Simulation summary

| Crystal | Case | Functional | Remark | H_rel (298 K, separated reactants as zero) [kJ mol⁻¹] |
|---|---|---|---|---|
| encounter complex for gas-phase conversion of TiH3Cl and BH3 into TiH4 and BH2Cl by ligand exchange | spin-zero state | PBE0-D3(BJ)//ωB97X-D3(BJ) | not checked against measurements | -258.9 |